## MnAl₂Sb₂(PO₄)₆ (space group R3̄, #148)
r2SCAN+U and HSE06 results
ion-clamped dielectric constant: 2.69
phonon contribution to the static permittivity: 4.59
index of refraction (n): 1.64
double refraction: 0.019
R (below E_g): 0.059
electronic polarizability α_e: 36.5 Å³ per formula unit

## Ba₂P₇I (space group P2₁/m, #11)
r2SCAN and r2SCAN+rVV10 results
ion-clamped dielectric constant: 6.41
phonon contribution to the static permittivity: 4.72
index of refraction (n): 2.53
double refraction: 0.050
R (below E_g): 0.188
electronic polarizability α_e: 40.8 Å³ per formula unit

## BaSr₂F₆ (barium strontium fluoride) (space group I4/mmm, #139)
r2SCAN results
ion-clamped dielectric constant: 2.21
phonon contribution to the static permittivity: 4.91
index of refraction (n): 1.48
double refraction: 0.002
R (below E_g): 0.038
electronic polarizability α_e: 10.7 Å³ per formula unit

## Ba2TiSe4 (space group P21/m)
HSE06 results
ion-clamped dielectric constant: 5.41
index of refraction (n): 2.33
double refraction: 0.082
R (below E_g): 0.159
electronic polarizability α_e: 30.8 Å³ per formula unit

## BaNbF6 (space group C2/m)
r2SCAN and HSE06 results
remark: has imaginary modes
ion-clamped dielectric constant: 2.37
index of refraction (n): 1.54
double refraction: 0.035
R (below E_g): 0.045
electronic polarizability α_e: 9.11 Å³ per formula unit
ω_LO,max: 633 cm⁻¹

## MgH₂P₂O₆·4H₂O (space group P1̄, #2)
r2SCAN and r2SCAN+rVV10 results
ion-clamped dielectric constant: 2.38
phonon contribution to the static permittivity: 2.51
index of refraction (n): 1.54
double refraction: 0.047
R (below E_g): 0.046
electronic polarizability α_e: 15.6 Å³ per formula unit

## beta-PtO2 (space group Pnnm)
r2SCAN results
ion-clamped dielectric constant: 13.7
phonon contribution to the static permittivity: 1.35
index of refraction (n): 3.70
double refraction: 0.121
R (below E_g): 0.330
electronic polarizability α_e: 6.21 Å³ per formula unit

## Y3AlSe6 (space group Cmc21)
r2SCAN and r2SCAN+rVV10 results
ion-clamped dielectric constant: 6.64
phonon contribution to the static permittivity: 6.11
index of refraction (n): 2.58
double refraction: 0.059
R (below E_g): 0.194
electronic polarizability α_e: 40.1 Å³ per formula unit